Within LAK on r²SCAN geometries, an O atom (bonded to 1 In and 2 Ga; 2.66 Å from the defect) at an O vacancy holding one H (charge +1; as H on metal; the missing O was bonded to 3 In and 1 Ga; nearest metals Ga at 1.9 Å, In at 2.2 Å, In at 2.4 Å, In at 2.6 Å and Ga at 3.6 Å) in non-crystalline InGaZnO4 (remark: such values missed their lab check; a learned potential made the glass) is found to have a ¹⁷O quadrupolar coupling constant C_Q of 4.91 MHz.